Calculated properties

[r²SCAN] LiCaMgSiN3 (C2/m): bulk modulus = 110 GPa
[r²SCAN] B2 TiAl (Pm-3m), (110) surface: surface energy = 1.67 J/m2
[r²SCAN+U+rVV10] VGa₂O₄ (Imma): calculated band gap = 0.00 eV
[HSE06] BiMo₂O₁₀ (P2₁/m): calculated band gap = 3.20 eV
[HSE06] monoclinic LaBO₃: calculated least direct gap = 6.56 eV, calculated band gap with spin-orbit coupling = 6.23 eV, density = 5.11 g/cm³, energy above competing phases = 10 meV/atom [measured: density 5.12 g/cm³ (high-temperature monoclinic, X-ray density)]
[derived from AFQMC on cohesion (with the RPA's size correction)] NaGe₂N₃ (Cmc2₁): correlation contribution to the cohesive energy = 2.13 eV per atom
[AFQMC on cohesion (with the RPA's size correction)] InZnAsTe (R3m): cohesive energy by AFQMC = 2.78 eV per atom, share of the cohesive energy that comes from correlation = 48.8 %
[HSE06] BeYNaF₆ (P2₁/m): calculated least direct gap = 9.32 eV
[HSE06] CdTe: calculated band gap = 1.57 eV [measured: band gap 1.56 eV (0 K)]
[r²SCAN] Hf₃YN₄ (Cmmm): bulk modulus = 252 GPa
[r²SCAN] Mn₂ErBa₃O₉ (P6₃/mmc): bulk modulus = 135 GPa
[PBEsol+DMFT at 600 K with a fixed double counting, paramagnetic] La2Ni4GeP3 (P4mm): paramagnet's gap by DMFT = 0.0 eV, mass enhancement by DMFT = 1.20, electronic heat capacity coefficient γ by DMFT, per formula unit = 11.6 mJ/(mol K²), instantaneous local moment by DMFT = 0.991 μB, lasting local moment by DMFT = 0.05 μB
[r²SCAN] La₂O (P4/mmm): capacity for Li down to 0.05 V = 0 mAh/g
[r²SCAN] zinc-blende BP (F4̄3m): bulk modulus = 169 GPa [measured: bulk modulus 173 GPa]
[r²SCAN] SnMgN₂ (I4̄2d): bulk modulus = 134 GPa
[r²SCAN+rVV10] BiTeSe₄ (P2/m), (100) facet: surface energy = 0.19 J/m2
[r²SCAN] MoVTa (Imma): shear modulus = 88 GPa, Young's modulus = 234 GPa
[r²SCAN] Pd₇Ca₃As₄ (C2/m): volume = 18.1 Å³/atom
[r²SCAN] Al₄Co₅Si (P4/mmm): formation energy = -0.52 eV/atom
[GGA-PBEsol] B2 ZnTb, (210) facet: work function = 3.34 eV
[PBEsol+DMFT at 600 K with a fixed double counting, paramagnetic] Ga₄Ti₂Dy (I4/mmm) (remark: 4f levels left out; 4f moments left out): paramagnet's gap by DMFT = 0.0 eV, mass enhancement by DMFT = 1.28, electronic heat capacity coefficient γ by DMFT, per formula unit = 20.6 mJ/(mol K²), largest instantaneous local moment along one axis by DMFT = 1.67 μB, paramagnet's largest lasting local moment along one axis by DMFT = 0.36 μB
[r²SCAN] Mn3Al4Si2 (C2): formation energy = -0.21 eV/atom
[r²SCAN+rVV10] Pb₄AuRb₃ (Pmmn): shear modulus = 8 GPa, Young's modulus = 20 GPa
[r²SCAN] GaAlAsP (R3m), (11-20) surface: ionization potential = 5.56 eV